Sr₂Au₂Sn (Immm) / r²SCAN / modulus of the gold nuclear quadrupole coupling e²Qq/h 493 MHz / highest NQR transition frequency for Au 247 MHz
Sr₃Ge₂B₆O₁₆ (P1̄), Sb-for-Ge substitution (Sb_Ge), under the most favorable growth conditions for the defect / r2SCAN with HSE06 band edges / formation energy with the Fermi level at midgap 2.09 eV
CuAgAu (P2₁/m), recoil-free γ-ray resonance absorption by gold-197 / r²SCAN / quadrupole splitting ΔE_Q of Au -1.46 mm/s / zz component of the Au electric-field-gradient tensor in its principal axis system -13.8 ×10²¹ V/m² / η_Q(Au) 0.02
scheelite-type NaTcO₄, temperature: 300 K / r²SCAN / heat-carrier mean free path (median) 3.4 nm / median heat-carrier lifetime 2.1 ps
melt-quenched amorphous Se₇₀Sb₃₀ / r2SCAN with HSE06's shift / computed optical gap E_opt from Tauc extrapolation 1.454 eV / index of refraction at 1550 nm 3.024
Nd2Cu(SO4)2(TeO3)2 (P-1), at 600 K / r²SCAN / phonon frequency at which cumulative κ_lat reaches 90% of the total 299 cm-1
SrV₂O₆ (C2/m), Cr-for-vanadium substitution (Cr_V) / r2SCAN with HSE06 band edges (remark: The perfect crystal gains by a distortion that a defect or a carrier set off in another calculation, so it is probably unstable at 0 K, and these numbers are for the undistorted form) / (0/+) defect level above the top of the valence band 2.02 eV / (0/+) defect level below the bottom of the conduction band 1.97 eV
TiSn₂O₄ (P4₂/mbc), F-for-O substitution (F_O), Wyckoff site 8h, x = 0.1, y = 0.62, z = 0, growth conditions giving the lowest defect formation energy / r2SCAN with HSE06 band edges (remark: further charges may be stable) / formation energy with the Fermi level at midgap 0.14 eV
VGe2 (P6222) / r2SCAN + SOC / magnetocrystalline anisotropy coefficient -0.017 MJ/m³ / MCA energy -0.0045 meV per magnetic atom
BaGa2GeS6 (P1) / r²SCAN / square root of the per-axis mean-square displacement (MSD) of Ba at 0 K 0.050 angstrom / square root of the per-axis mean-square displacement (MSD) of Ga at 0 K 0.044 angstrom / square root of the per-axis mean-square displacement (MSD) of Ge at 0 K 0.042 angstrom / square root of the per-axis mean-square displacement (MSD) of S at 0 K 0.055 angstrom
Fe₄Rh₅Au (P4/mmm) / r²SCAN / zz component of the Au electric-field-gradient tensor in its principal axis system 2.39 ×10²¹ V/m² / η_Q(Au) 0.00 / modulus of the gold nuclear quadrupole coupling e²Qq/h 31.6 MHz / highest NQR transition frequency for Au 15.8 MHz
alpha-Ti₃AlC₂, electron transport / r2SCAN + SOC (remark: The undoped crystal's own electrons and holes change the coefficient by 10 μV/K or more up to 10²¹ per cm³ at 300 K, up to 10²¹ at 600 K and up to 10²¹ at 900 K, and the second set's often at heavier doping and lower temperature too. Those values, of which some even have their sign reversed, hang on the overlap, and on giving electrons and holes the same relaxation time. r2SCAN can close a real gap. HSE06 gives these bands no gap) / S (300 K, doping 1e+21 cm⁻³) 9 uV/K
Cs₂Hg₃CdF₁₂ (R3̄m) / r²SCAN / zz component of the Hg electric-field-gradient tensor in its principal axis system -6.95 ×10²¹ V/m² / η_Q(Hg) 0.31
Sc₁₁Nb₃O₂₄ (P1), W-for-Nb substitution (W_Nb), Wyck. 1a, frac. coords. 0.61 0.08 0.78, most defect-favoring growth limit / r2SCAN with HSE06 band edges (remark: further charges may be stable) / E_f(q = +1, E_F = E_VBM) -3.45 eV / E_f(q = 0, E_F = E_VBM) 0.47 eV
Rh₂AuSn₂ (P4/mbm), recoil-free γ-ray resonance absorption by gold-197 / r²SCAN / quadrupole splitting ΔE_Q of Au 1.86 mm/s / zz component of the Au electric-field-gradient tensor in its principal axis system 17.5 ×10²¹ V/m² / η_Q(Au) 0.00
Cs2Ce2HfS6 (C2/m) / r2SCAN+rVV10 / computed E_g (with SOC) 0.52 eV
Mn₂TiSi (P4/mmm) / r²SCAN / elastic modulus c33 142 GPa
MgZn₂(AsO₄)₂ (P2₁/c), vanadium-for-Mg substitution, under the most favorable growth conditions for the defect / r2SCAN with HSE06 band edges (remark: further charges may be stable) / formation energy with the Fermi level at midgap 0.56 eV
2H-WS₂ (P6₃/mmc), As-for-W substitution (As_W), under the most favorable growth conditions for the defect / r2SCAN+rVV10 with HSE06 band edges / formation energy with the Fermi level at midgap 2.86 eV
Ba5Sb (P4/mmm) / r²SCAN / E_coh 2.59 eV atom⁻¹ / Fermi-level density of states 0.51 per eV per atom / unrenormalized Sommerfeld coefficient γ_0 7.26 mJ/(mol K²) / calculated density 3.80 g/cc / DOS at the Fermi level (SOC included) 0.51 per eV per atom
CaSb₄Te₇ (P3̄m1), p-type carriers / HSE06 + SOC / (S²σ/τ)_max at room temperature subject to abs(S) ≥ 100 μV/K 4.3 ×10¹⁰ W/(m K² s)
TiNBr on Bi2Te2S / r2SCAN+rVV10 with HSE06 band edges (remark: unreliable, as it has next to no gap) / CBM of TiNBr relative to Bi₂Te₂S -0.194 eV
Sr₂Pd₁₅Au₂ (R3̄m) / r²SCAN / zz component of the Au electric-field-gradient tensor in its principal axis system 8.54 ×10²¹ V/m² / η_Q(Au) 0.00
LaIrSn₂ (Cmcm) / r²SCAN / zz component of the Ir electric-field-gradient tensor in its principal axis system -9.61 ×10²¹ V/m² / η_Q(Ir) 0.68